AgInTe3Zn in Cm was studied in r2SCAN, harmonic, where its root-mean-square displacement of In along one axis at 298 K by r2SCAN equals 0.1301 Å. Within r2SCAN, harmonic, defect chalcopyrite In2Te4Zn is found to have a root-mean-square displacement of In along one axis at 298 K by r2SCAN of 0.1254 Å.